Simulation summary

Sc₂GaN₃ (P-3m1), Al atom occupying a Ga lattice site, on 1 of 4 sublattice sites by PBE+D2 (remark: doubtful: it includes the strain energy of another functional's geometry) => substitutional energy -2.1 eV
ordered Sn₀.₅Si₀.₅O₂(100) (Pmn2₁), d_slab = 4.4 Å by GGA-PBEsol => surface energy γ 1.8 J m-2
CuZnS₂ (P-4m2), neutral S vacancy, 32 atoms/cell by r2SCAN meta-GGA => N(E) within ~0.4 eV of E_F 0.498 states/eV per atom
ordered RbK₀.₅Na₀.₅S₃ (Cm) by WC => calculated band gap E_g 1.3 eV
ordered Mg₀.₅Cd₀.₅Se(110) (I-42d), d_slab = 8.5 Å by PBE+D3 (remark: doubtful: it includes the strain energy of another functional's geometry) => surface energy γ 0.5 J m-2
InGaAlBSb₄(010) (Cm), d_slab = 8.5 Å by r2SCAN meta-GGA => calculated band gap E_g 1.0 eV
In₃P₂As(010) (Imm2), d_slab = 6.3 Å by r2SCAN meta-GGA => E_vac − E_CBM 4.5 eV
2H-WS₂, Cl atom occupying a S lattice site, 1-in-16 doping, with +2.4% equibiaxial strain parallel to (0001) by r2SCAN+rVV10 (remark: doubtful: it includes the strain energy of another functional's geometry) => substitutional energy 1.6 eV
Ti₂CO (R-3m), F atom occupying an O lattice site, on 1 of 7 sublattice sites by GGA-PBEsol => lattice constant a 3.017 Å, lattice parameter c 15.10 Å, avg. dopant–NN distance (6 neighbors) 2.304 Å, volumetric strain based on volume per atom 1.321 %
β-MoB₂(11-20) (R-3m), d_slab = 9.0 Å by DFT-LDA (remark: doubtful: it includes the strain energy of another functional's geometry) => surface energy γ 3.6 J m-2
ordered MoSe₀.₇₅Te₁.₂₅ (Cm), As atom occupying a Te lattice site (site 3 of 5), doped with 10% arsenic by rVV10 => lattice constant a 27.98 Å, length of lattice vector b 3.502 Å, lattice parameter c 6.067 Å, avg. dopant–NN distance (3 neighbors) 2.563 Å, volumetric strain based on volume per atom -2.073 %
bcc Fe (Im-3m), (111) surface, 4.9 Å film by GGA-PBEsol (remark: doubtful: it includes the strain energy of another functional's geometry) => surface energy γ 3.1 J m-2; vs measured: Fe (Im-3m): mean surface energy 2 J/m²